Calculated properties

Crystal, Space group, Case, Theory, Remark, Result
Hf₆GeAs₂, P31m, "zirconium-for-hafnium substitution (Zr_{Hf}) (12-fold site), 1 out of 18", r²SCAN+D3(BJ), -, electronic DOS in a window of about ±0.4 eV centered on the Fermi energy 0.396 states/eV per atom
BaSrGe₄Sb₄, P2/m, -, vdW-DF-cx, -, formation energy per atom -0.4 eV atom⁻¹
Ti-Cu-Zn compound TiCu₃Zn₄, P4/mmm, "gold-for-copper substitution (Au_{Cu}) (site 2 of 3), 1 out of 12", r2SCAN, -, electronic DOS in a window of about ±0.4 eV centered on the Fermi energy 0.467 states/eV per atom
Mg-Zr-Pd compound MgZr₃Pd₁₂, P4/mmm, "neutral interstitial carbon atom (Cᵢ), 32-atom host supercell, chemical potentials taken from the elemental phases", r2SCAN, -, defect formation energy 2.5 eV
calcium gold antimonide (CaAuSb), P6₃mc, "(101̄0) surface, 8.1 Å thick", SG4, -, EA 3.7 eV
Pd-Pt-Ni compound PdPtNi₃, Pm, -, EAM (force field), -, mean atomic volume 12 A^3/atom
manganese nickel germanide (MnNi₄Ge), -, "(100) film, around 11 Å in thickness, indices relative to the ordered structure's axes, outermost Ni exchanged for Au", r2SCAN, -, electronic DOS in a window of about ±0.2 eV centered on the Fermi energy 0.467 states/eV per atom; spin polarization near the Fermi level -19.46 %; highest spin magnetic moment among all atomic sites 4.023 μB
Nb-Fe-Ga compound Nb₂FeGa₃, P6₃/mmc, "(101̄0) surface, 8.7 Å thick", PBEsol, doubtful, magnetic moment per atom 0.0 Bohr magnetons per atom